the Ta<sub>2</sub>CN (1 1 0) surface (space group P4/mmm) was studied in DFT-r2SCAN, where its electron work function equals 3.53 eV.